* trigonal AsBaO₆Sb (space group P312, no. 149), at 8 gigapascals: LDA (remark: without LO-TO splitting) highest Γ-point phonon frequency 727 cm^-1
* Mg2C (space group Fm-3m): r2SCAN a 5.422 Å, theoretical density 2.526 g/cc, ⟨dNN⟩ 2.348 Å, shortest bond length from C to its first coordination sphere 2.348 Å, d_max from C to its first coordination shell 2.348 Å [measured: density 2.503 g/cm³ (cubic)]
* cubic MoV (space group Fd3̄m, no. 227): OFR2 theoretical band gap Eg 0.00 eV
* orthorhombic Ru₃Ta₂W (space group Amm2, no. 38): rVV10 electronic density of states near the Fermi level (within about 0.2 eV) 0.774 states/eV per atom
* trigonal MoS₃TeTi (space group P3m1, no. 156): rVV10 (remark: without LO-TO splitting) highest Γ-point phonon frequency 377 cm^-1
* tetragonal IrPt₁₀Rh (space group I4/mmm, no. 139): r2SCAN volume 15.1 Å³/atom
* wolframite-type GaO₄Ta, under biaxial strain of -2.4% in the (001) plane: MACE-MPA-0+D3(BJ) (machine-learned potential) (remark: without LO-TO splitting) highest Γ-point phonon frequency 848 cm^-1
* tetragonal ordered Rb₂S₀.₅Se₀.₅ (space group P4/mmm, no. 123), +1% biaxial strain in (001), no Poisson relaxation: GAM static dielectric constant 6.6
* monoclinic CdLi₂SeSnTe₃ (space group Cm, no. 8): PET-MAD-S 1.6 (machine-learned potential) formation energy -0.75 eV atom⁻¹
* SrZn2Bi2 (space group P-3m1): HSE06 (remark: without LO-TO splitting) highest Γ-point phonon frequency 144 cm^-1
* orthorhombic O₄PbSr₃ (space group Amm2, no. 38), under biaxial strain of +3% in the (100) plane: HISS theoretical band gap Eg 3.15 eV
* monoclinic K₂Na₂O₄Sn (space group C2/m, no. 12): SCAN (remark: doubtful) reciprocal of the direction-averaged inverse hole effective mass 1.607 m_e